Ga3ZnON3 in P1, #1 | HSE06 | computed smallest direct band-gap energy Eg,dir 2.61 eV | bandgap calculated with spin–orbit coupling (SOC) 2.61 eV